hydroxylated α-Al$_2$O$_3$(0001) (15.3 bridging OH/nm²), C atom (in C4H10Ga; bonded to 3 H and C; one of 2 alike) of the adsorbed product of the step O-H* + GaEt3 → O-GaEt2* + C2H6, coverage 0.73 per nm² / r²SCAN ΔSCF on r²SCAN+rVV10 geometries (remark: not checked against measurements; the product may have lower forms) / core-level C 1s binding-energy shift (relative to C bonded to 3 H and C in gaseous GaEt3): -1.58 eV / initial-state part of the C 1s shift (relative to C bonded to 3 H and C in gaseous GaEt3): -0.73 eV / final-state (screening) part of the C 1s shift (relative to C bonded to 3 H and C in gaseous GaEt3): -0.85 eV
SiO$_2$(101) (α-cristobalite, single SiOH: 4.9 nm⁻²), C atom (in C5H9N2, which has no bond to the surface; bonded to H and 2 N) of reacted 1,3-dimethylimidazol-2-ylidene (turned into C5H9N2 (with H from the slab, with no bond to the surface)), coverage 0.61 per nm² / HSE06 ΔSCF on r²SCAN+rVV10 geometries (remark: not checked against measurements; other products may be lower) / core-level C 1s binding-energy shift (relative to C bonded to 2 N in gaseous IMe): 2.90 eV
Ru(0001), with a full layer of H in fcc hollows, C atom (bonded to H and 2 N; C-N 1.32 to 1.34 Å) of intact adsorbed 1,2,4-triazole, coverage 0.99 per nm² / RPBE ΔSCF on r²SCAN+rVV10 geometries (remark: not checked against measurements; a charge-transfer final state, so the main line may lie higher) / core-level C 1s binding-energy shift (relative to C bonded to H and 2 N in gaseous triazole, 1.32 and 1.34 Å from its heavy neighbours, after adding the adsorbate-free surface's work function): -1.47 eV
a-HfO$_2$ (6.7 OH/nm²), C atom (bonded to 3 H and C; the higher in binding energy of 2 such) of intact adsorbed iPrOH, coverage 0.84 per nm² / HSE06 ΔSCF on r²SCAN+rVV10 geometries (remark: not checked against measurements; one small patch, and a learned potential made the glass) / core-level C 1s binding-energy shift (relative to C bonded to 3 H and C in gaseous iPrOH): -0.82 eV
Si(100)-2×1 surface saturated with H–Si–Si–NH$_2$ dimers, all oriented the same way within a row, C atom (in C9H24HfN3; bonded to 3 H and N; one of 3 alike) of the adsorbed product of the step N-H* + Hf(NEtMe)4 → N-Hf(NEtMe)3* + HNEtMe, coverage 0.85 per nm² / HSE06 ΔSCF on r²SCAN+rVV10 geometries (remark: not checked against measurements; the product may have lower forms) / core-level C 1s binding-energy shift (relative to C bonded to 3 H and N in gaseous Hf(NEtMe)4): -1.10 eV
Ir(111) with one fcc-bound O atom per four top-layer Ir atoms (2×2 periodicity), C atom (in C4F5; bonded to F and C, and to O of the surface) of reacted hexafluorobutadiene (split into F (on Ir) and C4F5 (on Ir and O)), coverage 0.98 per nm² / r²SCAN ΔSCF on r²SCAN+rVV10 geometries (remark: not checked against measurements; other products may be lower) / core-level C 1s binding-energy shift (relative to C bonded to 2 F and C in gaseous C4F6, after adding the adsorbate-free surface's work function): -2.57 eV / initial-state part of the C 1s shift (relative to C bonded to 2 F and C in gaseous C4F6, after adding the adsorbate-free surface's work function): 0.59 eV / final-state (screening) part of the C 1s shift (relative to C bonded to 2 F and C in gaseous C4F6, after adding the adsorbate-free surface's work function): -3.16 eV
adsorbate-free Mo (110) facet, C atom (bonded to H, 2 C and Mo; one of 6 alike) of intact adsorbed Mo(C6H6)2, coverage 0.89 per nm² / r²SCAN ΔSCF on r²SCAN+rVV10 geometries (remark: not checked against measurements; partly dissociated, with a bond stretched by over 18%; at best metastable, as a reacted form is lower) / core-level C 1s binding-energy shift (relative to C bonded to H, 2 C and Mo in gaseous Mo(C6H6)2, after adding the adsorbate-free surface's work function): -0.71 eV / initial-state part of the C 1s shift (relative to C bonded to H, 2 C and Mo in gaseous Mo(C6H6)2, after adding the adsorbate-free surface's work function): 1.57 eV / final-state (screening) part of the C 1s shift (relative to C bonded to H, 2 C and Mo in gaseous Mo(C6H6)2, after adding the adsorbate-free surface's work function): -2.28 eV
AlN(0001), with NH2 on three in four of the top Al atoms and NH3 on the rest, C atom (in C4HF5; bonded to 2 F and C) of reacted hexafluorobutadiene (split into C4HF5 (with H from the slab, on N) and F (with no bond to the surface)), coverage 1.00 per nm² / r²SCAN ΔSCF on r²SCAN+rVV10 geometries (remark: not checked against measurements; the slab has an unscreened polarization field; other products may be lower) / core-level C 1s binding-energy shift (relative to C bonded to 2 F and C in gaseous C4F6): -2.80 eV / initial-state part of the C 1s shift (relative to C bonded to 2 F and C in gaseous C4F6): -1.74 eV / final-state (screening) part of the C 1s shift (relative to C bonded to 2 F and C in gaseous C4F6): -1.06 eV